Computed values

* rhombohedral Na2YInI6 (R3, rhombohedral): LDA electron band mass 0.93 m₀
* trigonal Pb3Hf2TiO9 (P3m1, trigonal): r2SCAN electron band mass 1.67 m₀
* trigonal Zn8SeTe7 (P3m1, trigonal): AM05 electron band mass 0.11 m₀
* tetragonal K4NaAg3O4 (I-42m, tetragonal): r2SCAN electron band mass 0.33 m₀
* triclinic RaSnCl3F3 (P1, triclinic): PBEsol electron band mass 0.58 m₀
* tetragonal BaSrW2O8 (I-4, tetragonal): mTASK (remark: doubtful) electron band mass 4.42 m₀
* rhombohedral Mg2YSbO6 (R-3, rhombohedral): PBEsol electron band mass 0.42 m₀
* trigonal Sn2PtS4Se2 (P3m1, trigonal): MVS electron band mass 0.52 m₀
* tetragonal Bi2VSbO8 (I-4, tetragonal): LDA (remark: doubtful) electron band mass 2.68 m₀
* BaSI (Immm): PBEsol electron band mass 0.77 m₀
* monoclinic LaInSe2 (P2_1, monoclinic): rMS-RPBEl (remark: doubtful: the gap is so narrow that the bands may be inverted) electron band mass 0.28 m₀
* orthorhombic SrSnO2 (Pmmn, orthorhombic): r2SCAN (remark: doubtful) electron band mass 0.68 m₀
* orthorhombic Na4Cu2PSb (Amm2, orthorhombic): HSE12s electron band mass 0.30 m₀
* orthorhombic Mg3CdO4 (Imm2, orthorhombic): PBEsol electron band mass 0.29 m₀
* LaMnSbO6 (P312): r2SCAN electron band mass 1.33 m₀
* Sn3S5Te (P31m): rSCAN electron band mass 0.40 m₀
* monoclinic Cs2Rb2AuI2Cl (P2/m, monoclinic): PBEsol (remark: doubtful) electron band mass 0.64 m₀
* InGa2B2P5 (R3m): HSE12s electron band mass 0.32 m₀
* monoclinic Ba2SrMgS4 (P2/m, monoclinic): r2SCAN+SOC electron band mass 0.46 m₀
* rhombohedral NaCa2AgBr6 (R3, rhombohedral): PBEsol electron band mass 0.34 m₀
* rhombohedral Sr2LiO2Br (R-3m, rhombohedral): SG4 electron band mass 0.43 m₀
* monoclinic K3Bi3TeS2Se3 (Cm, monoclinic): r2SCAN electron band mass 0.22 m₀
* rhombohedral MgHg2Zn2Te5 (R3m, rhombohedral): PBEsol (remark: doubtful: the gap is so narrow that the bands may be inverted) electron band mass 0.03 m₀
* tetragonal Rb2SrMgSb2 (P-4m2, tetragonal): r2SCAN electron band mass 0.17 m₀